Computed values

When Pb substituting for Ge in Hf3Ti2Ge3 (P63/mcm) (1 in 12) is calculated with PBEsol, the ΔE_sub is 2.16 eV.
When Pd12Ag3Ge (P4/mmm) is calculated with SOGGA11, the density of states within about 0.4 eV of the Fermi energy is 0.928 states/eV per atom.